First-principles data

Q: What does r2SCAN+rVV10 give for the reaction AsH2C(CH3)3(g) → AsHC(CH3)3* + H* (dissociative adsorption; AsHC(CH3)3 goes to the Al atom and H to the Sb atom) at two bonded surface atoms (bare Al and bare Sb) on AlSb(110) surface without adsorbates (1.61 nm² cell)?
A: The As-Al bond length of the newly formed bond in the product is 2.45 Å and the H-Sb bond length of the newly formed bond in the product is 1.70 Å.